Calculated properties

Crystal, Space group, Method, Bulk modulus [GPa], measured
Cs4RbCa2As3, I4/mmm, PET-MAD-S 1.6+D3(BJ) (machine-learned potential), 21, -
ordered MoTe0.5S1.5, Cm, PET-OMat-S+D3(BJ) (machine-learned potential), 60, -
lanthanum oxyiodide (LaOI), P4/nmm, PBE+D3(BJ), 32, -
Al4BSbAs4, Imm2, SevenNet-0 (machine-learned potential), 69, -
WMoS2Se2, Pm, GFN1-xTB (tight binding), 54, -
Ba2TaSnO6, Fm-3m, GGA-PBE, 122, -
Al6As2PSb3, P31m, GGA-PBE, 58, -
ordered Sn0.5Ge0.25Si0.25O2, C2/m, MACE-MPA-0 (machine-learned potential), 206, -
Hf2Zr2Nb2C3N3, Pm, PET-OMat-S (machine-learned potential), 248, -
Ag2MgGeTeS3, Cc, PET-MAD-S 1.6+D3(BJ) (machine-learned potential), 48, -
ordered In2Si1.5Ge0.5O7, R-3m, SevenNet-0+D3(BJ) (machine-learned potential), 221, -
W14TaMo, I-42m, PET-OMat-S (machine-learned potential), 276, -
MnCoPd2, Pmmm, MACE-MPA-0 (machine-learned potential), 156, -
Sc4InN5, C2/m, GGA-PBEsol, 205, -
ordered Ga0.125Al0.875As0.5Sb0.5, Cm, PET-OMAD-S (machine-learned potential), 57, -
ordered Ba0.5Ca0.5SnO3, Fm-3m, vdW-DF2, 113, -
L10 AgPd, P4/mmm, GGA-PBEsol, 158, -
FePdSnPb3, C2, SevenNet-0 (machine-learned potential), 58, -
Nb8C7N, P-3m1, SevenNet-0 (machine-learned potential), 293, -
WGeSi, I4mm, GGA-PBE, 196, -
zinc oxide (ZnO), F-43m, PET-OMat-S (machine-learned potential), 128, "ZnO (wurtzite, P63mc): bulk modulus = 142.6 GPa"
Na2SrCdSb2, Pmc21, SevenNet-l3i5 (machine-learned potential), 26, -
YScAl4N6, Cm, GGA-PBE, 168, -
ordered Hf0.5Ti0.5SnS4, C2/m, PET-OMat-S+D3(BJ) (machine-learned potential), 46, -